Fe2Ni9Al (space group No. 123); DFT-r2SCAN; states at the Fermi level: 0.49 per eV per atom
K2ReS4 (space group No. 11); r²SCAN+rVV10; states at the Fermi level: 0.41 per eV per atom